Calculated properties

Within HSE06 hybrid DFT, a Be–C defect pair (Be_Ga–C_O) in β-Ga2O3 (charge 0, spin 1/2, on the Ga site with 4 O at a mean 1.84 Å and the O site with 3 Ga at a mean 1.87 Å, about C1 symmetry, nucleus: Be with 3 O at 1.61 to 1.67 Å, part of the defect, 2.35 Å from the atom with the most spin) (remark: this charge is never the stable one) is found to have a net p spin on the atom (in its PAW sphere) of 0.018 electrons. (Al, Nb) co-doped BaZrO3 perovskite (1 Al and 1 Nb on Zr sites per 8 f.u.) (lowest arrangement found, stress-free, space group Pm-3m, pseudocubic axes a ≤ b ≤ c) was studied in r2SCAN+rVV10 (remark: this method missed its lab check), where its soft-mode frequency along a equals 97 cm-1, its soft-mode frequency along b equals 97 cm-1, its soft-mode frequency along c equals 97 cm-1, its soft-mode share of the ionic permittivity along a equals 0.45, its soft-mode share of the ionic permittivity along b equals 0.45 and its soft-mode share of the ionic permittivity along c equals 0.45. Within r2SCAN+rVV10//rev-vdW-DF2, the reaction Mo(CH2CHCH2)Cp(CO)2* → Mo(CH2CHCH2)Cp(CO)* + CO* on Mo(321) precovered with 6.6 CO per nm² (in-plane cell area 1.67 nm²) (remark: the same calculation in rev-vdW-DF2 missed its lab check on clean surfaces' barriers; the saddle has no imaginary mode on a rigid slab; any barrier to entering the layer is left out; the saddle is mainly another motion than the bond's breaking) is found to have an energy of the transition state relative to the gas-phase reactant of -3.68 eV. Within r2SCAN+rVV10//rev-vdW-DF2, the elementary step CH3C(CH2)N* → CH2C(CH2)N* + H* on the Al/Cu-terminated η2-CuAl(001) surface, with cell axes ordered b < c < a (remark: the same calculation in rev-vdW-DF2 missed its lab check; the barrier may be too low, as DFT didn't follow the whole path) is found to have an activation barrier from the adsorbed reactant of 1.20 eV. Within HSE06 hybrid DFT, a near-interface O interstitial at HfO2 on GaN(0001) (0.3 Å into the GaN from interface 1, the Ga face, (0001), of GaN against HfO2, bonded to 1 Ga + 1 N at charge 0, bonded to 1 Ga + 2 Hf at charge -2, Fermi level at the VBM of GaN, against O2 molecules) (remark: one site in one model; the defect moves or rebonds away from this site; its depth differs with its charge; not checked against measurements) is found to have a formation energy (charge -1) of 2.44 eV and a formation energy (charge -2) of 2.97 eV. Within ωB97M-V//ωB97X-D3(BJ), the gas-phase dissociative ionization e⁻ + Ni(vtms)(CO)3 → Ni(CO)3⁺ + SiMe3(vinyl) + 2 e⁻ (vtms: vinyltrimethylsilane) (remark: not checked against measurements; far from the other functionals; the double hybrid and the other functionals disagree) is found to have a thermochemical threshold energy at 0 K of 8.32 eV. Within RPBE on r2SCAN geometries, Pt on Zr's site in amorphous Ru50Zr50 (mean over sites) (remark: not checked against measurements; a learned potential made the glass; only 1 site gave a value) is found to have a substitution energy (against bulk Pt and bulk Zr) of 0.51 eV. the aqueous cleavage of the Si-N bond of Si(OSi(OH)3)(OH)2-NHSiH3 (a cluster model of nitride with silica on it) by HF with HCl (1 M pre-complexed etchant, +3 explicit H2O, associative route) was studied in LC-ωPBE-D3(BJ)/SMD//B3LYP-D4 (remark: this method missed its lab check; the change with temperature is unreliable; ωB97M-V's Si-N barriers are far below those from measured etch rates), where its log10 of the Eyring rate per bond in s⁻¹ (80 °C, 1 mol/L of preassociated etchant) equals 8.5. Within LDA on r2SCAN+rVV10 geometries, an unsupported 8-cation-layer HfO2 (112) slab cleaved from the tetragonal P42/nmc phase (Miller indices referred to a 3.6 × 3.6 × 5.2 Å cell, 1 H2O adsorbed per 36 Å² surface cell on each side) (remark: the same calculation in r2SCAN+rVV10 missed its lab check; the bare film is only metastable; it may have no barrier to the lower form; only metastable) is found to have an energy change from the bare film (per H2O taken up, negative if favorable) of -2.636 eV. Within optB88-vdW//rev-vdW-DF2, the reaction Al(CH3CH(CH2)CH3)3* → Al(CH3CH(CH2)CH3)2* + CH3CH(CH2)CH3* on Al/Ni-terminated NiAl(110) precovered with 1.2 iPr-amd per nm² (1.64 nm² cell, iPr-amd: N,N'-diisopropylacetamidinate) (remark: the same calculation in rev-vdW-DF2 missed its lab check on clean surfaces' barriers; getting through the layer probably has a higher barrier) is found to have an energy of the transition state relative to the gas-phase reactant of -0.61 eV. Within ωB97M-V/SMD//B3LYP-D4, the aqueous cleavage of the Ge-O bond of Ge(OH)3-OSiH3 (a cluster model of SiGe's oxide) by water (no further explicit waters, etchant at 1 mol/L, direct path with no adduct) (remark: this method missed its lab check) is found to have an electronic energy of the reactant complex relative to the separated reactants of -20.7 kJ/mol, an electronic energy of the transition state relative to the separated reactants (Ge-O forms, Ge-O breaks and H transfer) of 74.7 kJ/mol and an electronic energy of the product complex relative to the separated reactants of -7.2 kJ/mol. Within r2SCAN meta-GGA, a Zn atom (bonded to 4 O; 2.44 Å from the defect) at interstitial H (charge -1; as a hydroxyl; nearest metals Zn at 2.3 Å, Zn at 2.4 Å, Zn at 2.7 Å, In at 2.7 Å and In at 3.0 Å) in amorphous InZnO_x (In/Zn = 2/1) (remark: not checked against measurements; a learned potential made the glass; it may ionize in a larger cell; metals trap two of the electrons, and in HSE06 such forms are almost never as stable as charge +1; without the cell's charged background, about 0.2 eV higher per unit of positive charge; with the core hole its sign may differ) is found to have an initial-state Zn 1s binding-energy shift (relative to its element's mean in the defect-free film) of 0.28 eV and an initial-state Zn 1s binding-energy shift (relative to the same atom without the defect) of 0.14 eV. A N interstitial in BN (space group F-43m) (μ_tot(q = +1) = 2 μB, μ_tot(q = 0) = 1 μB) was studied in HISS (remark: such values missed their lab check), where its emission width at 0 K (electron capture at charge +1) equals 0.57 eV and its emission width at 0 K (hole capture at charge 0) equals 0.66 eV. gaseous W(O)Et4⁻ (doublet, anion of: tetraethyloxotungsten) was studied in ωB97X-D3(BJ), where its zero-point energy equals 7.129 eV. Within HISS, H at an interstitial site in amorphous In-Si oxide (In:Si = 5:1 at. ratio) (sample #2, 155 atoms) (remark: a learned potential made the glass; the activation energy is too high, to judge by measurements on In-Ga-Zn oxides) is found to have a long-range migration barrier from the deepest site (charge +1) of 1.49 eV. Within PBEsol ΔSCF on r2SCAN+rVV10 geometries, an N atom (bonded to 2 H and C, and to Ru of the surface) of intact adsorbed EtNH2 on clean RuAl(110) (coverage 1.00 × 10¹⁴ cm⁻²) (remark: not checked against measurements) is found to have a core-level N 1s binding-energy shift (relative to N bonded to 2 H and C in gaseous EtNH2, after adding the adsorbate-free surface's work function) of -0.08 eV. A surface Ni atom (bonded to H and 4 Si, and to Si of the adsorbate; 0.1 Å above the adsorbate-free surface's top heavy atom) beside intact adsorbed SiH2(NHtBu)2 on clean NiSi(010) (Pnma setting, b the shortest axis) (coverage 0.44 × 10¹⁴ cm⁻²) was studied in r2SCAN ΔSCF on r2SCAN+rVV10 geometries (remark: its lab check passed, but had no case like this; the thin slab distorts; the surface is metastable, as it has a lower form; its calibration, in a metal, may not carry over), where its core-level Ni 2p3/2 binding energy (from the Fermi level, calibrated to one measured line) equals 853.50 eV. Within r2SCAN meta-GGA, a vacancy–H defect pair (V_O–H_i) in tetragonal SrTiO3 (charge +1, Cs but nearly C2v symmetry, local vibrational mode: the highest of 3) (remark: the perfect host has unstable modes in r2SCAN; the H fills the vacancy) is found to have a share of the mode's kinetic energy (on the defect's H) of 0.94 and an angle of the motion from the c axis (for the defect's H) of 90 degrees. Within binary-encounter-Bethe (BEB) theory on G0W0 levels//ωB97X-D3(BJ), gaseous CoI(CO)3 (name: tricarbonyliodocobalt) (remark: not checked against measurements; a ground state's spin is unsure) is found to have a total electron-impact ionization cross section at 10 eV of 0.617 Å², a total electron-impact ionization cross section at 12 eV of 1.86 Å², a total electron-impact ionization cross section at 15 eV of 3.58 Å², a total electron-impact ionization cross section at 20 eV of 6.44 Å², a total electron-impact ionization cross section at 30 eV of 11.5 Å² and a total electron-impact ionization cross section at 50 eV of 16.0 Å². Si in place of Hf paired with a vacancy of O at the 180° domain wall on (100) in polar orthorhombic (Pca21) HfO2 (with the tetragonal pattern reversed and the polar layers in register, charge 0, defect at (0, 0, 0) and (0.25, -0.25, 0.25) of the non-polar parent's cell, 3-fold O site, one defect per 51 Å² of wall) was studied in LDA on r2SCAN+rVV10 geometries (remark: not checked against measurements; the defect partly reverses its neighbours), where its size of its energy difference between the two domains equals 0.023 eV. A Ga–Te defect pair (Ga_As–Te_As) in gallium arsenide GaAs (most stable geometry for each charge state) was studied in HSE06 hybrid DFT (remark: the spin is unsure; it may have changed its form), where its change in formation energy at -2% biaxial strain in the (001) plane in the most favourable orientation (charge +1, Fermi level at the valence band top) equals 162 meV. Within r2SCAN+rVV10, a C atom (in CH3; bonded to 3 H, and to Ge of the surface) of reacted InMe3 (split into CH3In (on Ge and Si), CH3 (on Ge) and CH3 (on Si)) on bare Si0.5Ge0.5(100), with buckled dimers (p(2×2)) (coverage 0.82 per nm²) (remark: one random arrangement of the alloy; other products may be lower) is found to have a bond length C-H of 1.09 Å, a bond length C-Ge (to the surface) of 1.97 Å and a height above the adsorbate-free surface's top heavy atom of 1.5 Å. Within r2SCAN meta-GGA, an ordered alloy with Sb on 1 of 16 W sites in W (space group Im-3m) (neutral W15Sb cell of symmetry Pm-3m, in tension along [100], other stresses relaxed) is found to have a distance between the W-W neighbours that the load stretches most (at 0% tensile strain) of 3.229 Å, a distance between the W-W neighbours that the load stretches most (at 1% tensile strain) of 3.265 Å, a distance between the W-W neighbours that the load stretches most (at 2.5% tensile strain) of 3.318 Å, a distance between the W-W neighbours that the load stretches most (at 5% tensile strain) of 3.408 Å, a distance between the W-W neighbours that the load stretches most (at 7.5% tensile strain) of 3.501 Å and a distance between the W-W neighbours that the load stretches most (at 10% tensile strain) of 3.594 Å. Within DD-RSH-CAM, Pd on Li's site in ferroelectric LiTaO3 (space group R3c) (remark: less sure for a partly filled d or f shell) is found to have a transition level above valence band (+3/+1) of 2.74 eV, a transition level below conduction band (+3/+1) of 3.80 eV, a transition level above valence band (+1/0) of 4.30 eV, a transition level below conduction band (+1/0) of 2.24 eV, a transition level above valence band (0/-1) of 4.98 eV and a transition level below conduction band (0/-1) of 1.56 eV. Within r2SCAN+rVV10, the reaction Cl* + H* → HCl(g) (recombinative desorption) at a threefold atom at the trench's edge and the dimer atom that it bears (In-Cl and As-H) on otherwise clean InAs(001)-β2(2×4) (2.96 nm² cell) is found to have a zero-point correction to the activation barrier of -0.10 eV and a zero-point correction to the reaction energy (to the separated products) of -0.05 eV. An In atom (bonded to 5 O; to 6 O without the defect; 2.35 Å from the defect) at an O vacancy (charge +2; the missing O was bonded to 2 In and 2 Zn; nearest metals Zn at 2.2 Å, In at 2.3 Å, In at 2.5 Å, Zn at 2.5 Å and In at 3.4 Å) in In-Ga-Zn oxide (amorphous, 10:1:1 metal atomic ratio) was studied in r2SCAN meta-GGA (remark: not checked against measurements; a learned potential made the glass; without the cell's charged background, about 0.2 eV higher per unit of positive charge; with the core hole its sign may differ), where its initial-state In 1s binding-energy shift (relative to its element's mean in the defect-free film) equals 0.18 eV and its initial-state In 1s binding-energy shift (relative to the same atom without the defect) equals 0.42 eV. the reaction CH2* + O* → CH* + OH* on Rh(100) was studied in r2SCAN+rVV10//rev-vdW-DF2 (remark: not checked against measurements), where its reaction energy (each species adsorbed separately) equals -0.79 eV. An In atom (bonded to 6 O; to 7 O without the defect; 2.37 Å from the defect) at an O vacancy (charge +2; the missing O was bonded to 2 In and 2 Ga; nearest metals Ga at 2.3 Å, Ga at 2.3 Å, In at 2.4 Å, In at 2.4 Å and In at 3.6 Å) in amorphous InGaO_x (In/Ga = 2/1) was studied in LAK on r2SCAN geometries (remark: such values missed their lab check, which had only other elements; a learned potential made the glass), where its quadrupole coupling C_Q of ¹¹⁵In equals 206 MHz. the reaction H2* → 2 H* on Al-terminated γ-TiAl(110) precovered with 10.2 CH3 per nm² (1.37 nm² cell) was studied in harmonic transition-state theory on RPBE//rev-vdW-DF2 (remark: the surface itself rearranges; the layer rearranges into a lower form than its reference; the layer has a lower arrangement that the search missed; counts from the reactant's rearranged layer; may include a further rebuilding of the surface), where its log10 of the forward rate constant in s⁻¹ (200 °C) equals -4.9, its log10 of the forward rate constant in s⁻¹ (300 °C) equals -2.3, its log10 of the forward rate constant in s⁻¹ (400 °C) equals -0.5 and its log10 of the backward rate constant in s⁻¹ (300 °C, per site at unit coverages) equals -9.1. RuSi (space group Pm-3m) (in shear on (112) along [11-1], other stresses relaxed) was studied in r2SCAN meta-GGA (remark: past the first instability in r2SCAN), where its stiffness of the softest long-wavelength acoustic wave (at 14% shear strain) equals 47.7 GPa and its stiffness of the softest long-wavelength acoustic wave (at 21% shear strain) equals 17.3 GPa. A N–N defect pair (N_O–N_O) in rutile SnO2 (space group P42/mnm) (charge +1, spin 1/2, about C1 symmetry, nucleus: Sn with 4 O at 1.96 to 2.08 Å and 2 N at 2.09 to 2.14 Å, 2.09 Å from the atom with the most spin) was studied in HSE06 hybrid DFT (remark: this charge is never the stable one; the isotropic part lacks core polarization), where its isotropic ¹¹⁹Sn hyperfine coupling a equals 336 MHz and its axial ¹¹⁹Sn hyperfine coupling b (A∥ = a + 2b) equals -14.4 MHz. SiMe3Cl adsorbed on chlorinated α-Al2O3(0001), with 5.1 terminal Cl and 5.1 bridging OH per nm² (intact molecule, surface coverage 0.73 nm^-2) was studied in rev-vdW-DF2//r2SCAN+rVV10 (remark: not checked against measurements), where its adsorption energy (negative if bound) equals -0.32 eV.